DFT results

Compound, Symmetry, Functional, Calculated energy gap [eV]
YCuP2Se6, "P-31c, trigonal", HSE06+D3(BJ), 1.80
Si2SSe3, "Cm, monoclinic", HSEsol, 3.10